compound; space group; system; theory; result
Pt3S2Te2Se2; -; isolated sheet; r2SCAN; formation energy -0.4 eV/atom
Ti6Ga2N; P4/mmm, #123; -; r2SCAN+SOC; density of states within about 0.4 eV of the Fermi level 0.996 states/eV per atom